Task: estimate the HSE06 result for tetragonal NiRbSe₂ [I4̄m2, tetragonal].
Answer: single-crystal elastic constant C13 14.95 GPa, single-crystal elastic constant C33 37.19 GPa, single-crystal elastic constant C44 14.32 GPa, Poisson's ratio from the Hill-averaged bulk and shear moduli 0.257, longitudinal sound velocity vl (polycrystalline) 3.455 km s⁻¹ and S-wave velocity of the polycrystalline material 1.977 km s⁻¹

Q: What does HSE06 give for cubic FNa₃Te [Pm3̄m, cubic]?
A: The computed band gap Eg is 3.2 eV.

Q: What does PET-OMAD-S (machine-learned potential) give for cubic AgCuMgZr [F4̄3m, cubic]?
A: The longitudinal sound velocity vl (polycrystalline) is 4.609 km s⁻¹, the S-wave velocity of the polycrystalline material is 2.286 km s⁻¹ and the Debye temperature ΘD from the average sound velocity is 296.0 K.

Task: estimate the r²SCAN+D3(BJ) result for orthorhombic Li₃Se₂TaTe₂ [Cmm2, orthorhombic].
Answer: εs 5

Task: estimate the GLLB-SC result for trigonal Hg₂Mg₂S₃Se [P3m1, trigonal] (on the lattice of Mg2Cd2S3Se).
Answer: computed Eg^dir 1.129 eV

Q: What does PBEsol give for orthorhombic BaO₃Sn₂ [Imma, orthorhombic]?
A: The computed band gap Eg is 0.6 eV.

Task: estimate the rMS-RPBEl result for tetragonal MgNbZn₂ [P4/mmm, tetragonal].
Answer: average volume per atom 16 Å^3/atom

Task: estimate the HSE06 result for Sc3Pt2Zn [P4/mmm].
Answer: average volume per atom 18 Å^3/atom

Q: What does r2SCAN give for rhombohedral Ge₃S₂Se₂Sn [R3m, rhombohedral] (remark: doubtful: it relaxed to a cell whose proportions differ from the given one's by over 8%)?
A: The computed Eg^dir is 0.541 eV.

Task: estimate the HSEsol result for C38-type manganese aluminum germanide.
Answer: magnetization M 1.1 μ_B/atom
Experimentally, it has a saturation moment per atom of 0.567 μB (Cu2Sb type, spontaneous moment).

Q: What does r2SCAN give for monoclinic Al₂As₄Sr₃ [C2/c, monoclinic] (-0.75% biaxial strain in the (100) plane)?
A: The εs is 15.

Task: estimate the HSE06 result for cubic Ag₃Te₄V [P4̄3m, cubic] (+1% biaxial strain in the (110) plane).
Answer: computed band gap Eg 1.3 eV

Task: estimate the HSE06 result for orthorhombic CSi₇ [Amm2, orthorhombic].
Answer: average volume per atom 17 Å^3/atom

Task: estimate the SG4 result for tetragonal CsLi₂RbS₂ [P4mm, tetragonal].
Answer: average volume per atom 24 Å^3/atom

Task: estimate the PBEsol result for Cs3RbN6Cl2 [P4].
Answer: εs 8

Q: What does optB88-vdW give for monoclinic Cl₄La₄SSe₃ [Pm, monoclinic]?
A: The computed band gap Eg is 1.5 eV.

Q: What does HSE06 give for tetragonal ordered CdSe₀.₅Te₀.₅ [I4̄2d, tetragonal] (at 1 GPa)?
A: The lowest zone-center optical phonon frequency (negative if imaginary) is 39.44 cm⁻¹.

Task: estimate the HSE12+SOC result for tetragonal CuMg₃Zn₂ [P4/mmm, tetragonal].
Answer: computed band gap Eg 0.0 eV

Q: What does PBEsol give for Co2PtNi [I4/mmm]?
A: The magnetization M is 1.1 μ_B/atom.

Task: estimate the LDA result for trigonal HfS₄Sn [P3̄m1, trigonal] (+1.5% biaxial strain in the (0001) plane).
Answer: strain energy 4.681 meV per atom and average in-plane normal stress (+ tensile, − compressive) 2.402 GPa

Q: What does HSE06 give for orthorhombic Ni₂Sc₂Si [Immm, orthorhombic] (-0.75% biaxial strain in the (001) plane)?
A: The electronic density of states near the Fermi level (within about 0.2 eV) is 0.474 states/eV per atom, the strain energy is 1.497 meV per atom and the average in-plane normal stress (+ tensile, − compressive) is -1.998 GPa.

Q: What does PBEsol give for cubic CCdSc₃ [Pm3̄m, cubic]?
A: The Poisson's ratio from the Hill-averaged bulk and shear moduli is 0.283, the longitudinal sound velocity vl (polycrystalline) is 5.965 km s⁻¹, the S-wave velocity of the polycrystalline material is 3.280 km s⁻¹ and the Debye temperature ΘD from the average sound velocity is 412.6 K.

Task: estimate the PBEsol result for RhAsSe [P213] (+0.75% biaxial strain in the (111) plane).
Answer: average volume per atom 17 Å^3/atom

Task: estimate the TPSS result for ScAlWO6 [P-31c] (remark: doubtful: it includes the strain energy of another functional's geometry).
Answer: heat of formation -2.7 eV atom⁻¹